Task: estimate the LAK on r²SCAN geometries result for an O atom (bonded to 1 In and 2 Ga at 1.84 to 2.09 Å) in amorphous InGaZnO4 of low density (5.24 g/cm³) (defect-free, quenched sample 4) (remark: such values missed their lab check; a learned potential made the glass).
Answer: ¹⁷O quadrupolar coupling constant C_Q 4.77 MHz